formula & space group & case & experiment & functional & remark & result \\
\hline
L10-ordered MnGa(110) surface & - & 11.3 Å film & - & GGA-PBEsol & - & density of electronic states g(E) within roughly 0.2 eV on either side of the Fermi level 0.655 states/eV per atom; DOS spin polarization near EF 0.40 %; highest spin moment of any atom 2.913 μB \\
B3BiAsSb & P3m1, No. 156 & - & - & LAK & - & calculated band-gap energy 0.8 eV \\
Ga2PSb & P3m1 & (11-20) surface, 8.1 Å film & - & r²SCAN & - & ionisation energy 5.2 eV \\
GaAlNP & P3m1 & (11-20) surface, 7.0 Å film & - & GGA-PBEsol & - & conduction band minimum below the vacuum level 4.1 eV \\
RbKTc2O8 & I-4, No. 82 & - & - & GGA-PBEsol & - & transverse wave speed cT in a polycrystalline solid 1.700 km s⁻¹; Debye temperature from elastic constants 216.8 K \\
hexagonal Na3Sb(0001) surface & - & 14.2 Å film & Na3Sb (P63/mmc): electron affinity = 2.1 eV & RPBE & - & conduction band minimum below the vacuum level 2.1 eV \\
Ta2W2Mo(010) surface & Fmm2, No. 42 & 6.8 Å film & - & PET-MAD-S 1.6 (machine-learned potential) & - & specific surface energy 3.0 J m-2 \\
Ba2FeNbO6 & P4/mmm, No. 123 & V_O^0 defect (next to 2 Nb), 30-atom cell & - & r²SCAN & not the ground state & density of electronic states g(E) within roughly 0.4 eV on either side of the Fermi level 0.203 states/eV per atom; DOS spin polarization near EF -43.97 %; total magnetic moment per cell 12.56 μB; highest spin moment of any atom 3.497 μB \\